r2SCAN + SOC predicts that electrons in α-NbO2 (I41/a) (remark: The undoped crystal's own electrons and holes change the coefficient by 10 μV/K or more up to 10¹⁹ per cm³ at 600 K and up to 10²⁰ at 900 K, and the second set's often at heavier doping and lower temperature too. Those values hang on the gap, and on giving electrons and holes the same relaxation time. r2SCAN usually makes a gap too narrow. HSE06 gives these bands a gap of 1.49 eV) has a thermoelectric power (TEP) at 600 K with doping of 1e+18 per cubic centimetre of -469 μV/K, a thermoelectric power (TEP) at 600 K with doping of 1e+19 per cubic centimetre of -579 μV/K, a thermoelectric power (TEP) at 600 K with doping of 1e+20 per cubic centimetre of -394 μV/K and a thermoelectric power (TEP) at 600 K with doping of 1e+21 per cubic centimetre of -199 μV/K.